| crystal | case | theory | remark | result |
|---|---|---|---|---|
| Ru (0001), bare | reaction Ru(EtCp)2 → C14H17Ru* + H* (by C-H scission; Ru(EtCp)2 = bis(ethylcyclopentadienyl)ruthenium) at a full inhibitor layer of phenylphosphonic acid (bound by PhPO3H2 → PC6H6O3* + ½ H2; 1.9 per nm²), surface cell area 1.57 nm² | r²SCAN+rVV10 | not checked against measurements | transition-state energy referenced to the reactants at infinite separation 0.92 eV; activation barrier from the adsorbed state 2.17 eV; shift of the transition-state energy by the inhibitor, inhibited less uninhibited surface, each at its best site 3.21 eV; reaction energy with the products still adsorbed, referenced to the separated reactants 0.59 eV |
| bare W(110) | reaction ZrCp(NMe2)3 → C11H22N3Zr* + H* (by C-H scission; ZrCp(NMe2)3 = (cyclopentadienyl)tris(dimethylamido)zirconium) at a full inhibitor layer of (dimethylamino)trimethylsilane (bound by SiMe3(NMe2) → SiC5H14N* + ½ H2; 2.0 per nm²), less one molecule per cell,, 1.48 nm² cell | optB88-vdW//r²SCAN+rVV10 | not checked against measurements; an unconfirmed saddle | transition-state energy referenced to the reactants at infinite separation -1.33 eV; activation barrier from the adsorbed state 0.46 eV; shift of the transition-state energy by the inhibitor, inhibited less uninhibited surface, each at its best site 1.48 eV |
| Mo(110)-(2×1)-O (0.5 ML, threefold hollow sites) | reaction Ru(EtCp)2 → C14H17Ru* + H* (by C-H scission, on the surface's metal atoms; Ru(EtCp)2 = bis(ethylcyclopentadienyl)ruthenium) at a full inhibitor layer of butanethiol (bound by BuSH → C4H9S* + ½ H2; 5.0 per nm²), surface cell area 1.82 nm² | optB88-vdW//r²SCAN+rVV10 | not checked against measurements; a structure isn't fully relaxed; from a constrained structure, not a true saddle | transition-state energy referenced to the reactants at infinite separation 3.16 eV; activation barrier from the adsorbed state 4.19 eV; shift of the transition-state energy by the inhibitor, inhibited less uninhibited surface, each at its best site 3.54 eV |
| (0001) surface of wurtzite CoO bearing 5.7 bridging OH groups per square nanometre, representing cobalt native oxide | reaction O-H* + Ru(tmm)(CO)3 → O-Ru(CO)3(tmm·H)* (Ru(tmm)(CO)3 = tricarbonyl(trimethylenemethane)ruthenium) at a full inhibitor layer of (dimethylamino)trimethylsilane (bound by SiMe3(NMe2) + H* → SiC3H9* + C2H7N; 2.8 per nm²), surface cell area 1.40 nm² | HSE06-D3(BJ)//r²SCAN+rVV10 | not checked against measurements; from a constrained structure, not a true saddle | transition-state energy referenced to the reactants at infinite separation 4.51 eV; activation barrier from the adsorbed state 4.93 eV; shift of the transition-state energy by the inhibitor, inhibited less uninhibited surface, each at its best site 4.14 eV |